Computed values

Formula; Symmetry; System; Functional; Volume per atom [Å³/atom]
hexagonal Al₃NP₂; P6₃mc, #186; 5 GPa; r²SCAN+D4; 16.0